DFT results

HSE06 gives Mg$_5$ZnS$_5$Se (R3, rhombohedral) an energy of mixing from Zn6S5Se and Mg6S5Se in the R3 structure of 8.947 meV/atom. HSE06 gives cadmium incorporated on the zirconium sublattice (CdZr) in zirconium disilicide (C2/c, monoclinic) (1 in 10) a density of states within about 0.4 eV of the Fermi level of 0.177 states/eV per atom. r²SCAN predicts that the MoGaO$_4$ (1 1 0) surface (I4$_1$md, tetragonal) (9.2 Å film) has a density of states within about 0.2 eV of the Fermi level of 0.090 states/eV per atom, a spin polarisation near the Fermi level of 99.79 % and a largest spin moment on one atom of 0.954 μB. HSE06 predicts that silicon incorporated on the phosphorus sublattice (SiP) in Na$_2$PSe$_3$ (Cmce, orthorhombic) (1 in 4) has a calculated widest gap near the Fermi level of 2.756 eV and a calculated gap between filled and empty levels of 0.000 eV. r2SCAN+SOC predicts that the Na$_6$MgSn$_2$ (0 0 1) surface (C2/m, monoclinic) (9.2 Å film) has an electron affinity of 2.61 eV. r2SCAN+SOC gives the Ga$_4$AlN$_2$P$_3$ (11$\bar{2}$0) surface (R3m, rhombohedral) (7.2 Å film) a calculated band gap of 1.46 eV. r²SCAN predicts that zinc incorporated on the titanium sublattice (ZnTi) in L12 TiPt$_3$ (Pm$\bar{3}$m, cubic) (1 in 8) (remark: doubtful) has a density of states within about 0.4 eV of the Fermi level of 0.402 states/eV per atom. PET-OMat-S (machine-learned potential) gives the InGaPSb (11$\bar{2}$0) surface (P3m1, trigonal) (6.3 Å film) a surface energy of 0.26 J/m². r2SCAN0 gives aluminum incorporated on the vanadium sublattice (Al$_{\mathrm{V}}$) (4-fold site) in beta-vanadium pentoxide (1 in 8) a calculated widest gap near the Fermi level of 2.908 eV, a calculated gap between filled and empty levels of 2.908 eV, a net spin moment of the cell of 2 μB and a largest spin moment on one atom of 0.814 μB. In the lab, V2O5 (phase not stated) shows an optical gap of 2.2 eV (undoped). PBEsol predicts that a neutral iridium-on-aluminum antisite defect (IrAl) (next to 6 Al, 4 Cu and 3 Ir) in IrAgCu$_2$Al$_4$ (P3m1, trigonal) (32-atom cell) has a density of states within about 0.4 eV of the Fermi level of 0.295 states/eV per atom. PBEsol gives the (001) surface of YNi4Sb2 (P42/mnm) (10.0 Å film) a density of states within about 0.2 eV of the Fermi level of 0.914 states/eV per atom. HSE06 gives the CaLa$_4$Au$_5$ (1 0 1) surface (P4/mmm, tetragonal) (10.8 Å film) a work function of 3.23 eV. r²SCAN predicts that the VCoGe (1 0 0) surface (Pnma, orthorhombic) (6.0 Å film) has a surface energy of 1.96 J/m². MACE-MPA-0 (machine-learned potential) gives tetragonal SiS2 (I-42d) an elastic constant C44 of 25.44 GPa, a Poisson's ratio (Hill average) of 0.226, a longitudinal speed of sound in a polycrystal of 4.736 km/s, a transverse speed of sound in a polycrystal of 2.818 km/s and an elastic Debye temperature of 325.6 K. PBEsol predicts that Sn substituting for In in SrHg2In2 (I4/mmm) (1 in 10) has a substitution energy of 0.01 eV. r²SCAN predicts that the Pt$_2$NiZn (1 0 0) surface (I4/mmm, tetragonal) (7.8 Å film) has a net magnetic moment of 0.33 μB per atom. PBEsol predicts that the HgP$_2$ (1 0 0) surface (Pna2$_1$, orthorhombic) (4.9 Å film) has a calculated smallest direct gap of 1.475 eV. BEEF-vdW predicts that Pd2In (C2/m) has a density of states within about 0.2 eV of the Fermi level of 0.292 states/eV per atom. LDA gives In6P4SbAs (C222) a shear modulus (Hill average) of 29.55 GPa, a Young's modulus (Hill average) of 76.67 GPa, a highest zone-centre vibration of the computed cell of 325.1 cm⁻¹, an energy of mixing from In3P2As and In3P2Sb in the I-4m2 structure of 2.094 meV/atom, a Poisson's ratio (Hill average) of 0.297 and a Vickers hardness (empirical estimate) of 4.462 GPa. HSE06 predicts that Yb$_6$O$_6$Se$_2$S (P$\bar{3}$1m, trigonal) has a volume of 15.8 Å³ per atom. PBEsol gives RbKGeF$_6$ (P3m1, trigonal) (remark: doubtful) a hole mass (harmonic mean over directions) of 7.606 m_e, a longitudinal speed of sound in a polycrystal of 3.328 km/s, a transverse speed of sound in a polycrystal of 1.791 km/s and an elastic Debye temperature of 241.4 K. r2SCAN+SOC gives the CaTi$_2$Ir$_3$ (1 0 1) surface (P4/mmm, tetragonal) (8.7 Å film) a work function of 3.60 eV. WC predicts that the MgAg$_4$Al$_2$ (0001) surface (R$\bar{3}$m, rhombohedral) (20.8 Å film) has a density of states within about 0.2 eV of the Fermi level of 0.277 states/eV per atom. vdW-DF-C09 predicts that SrMg$_2$AuGa (I4mm, tetragonal) has a density of states within about 0.4 eV of the Fermi level of 0.577 states/eV per atom.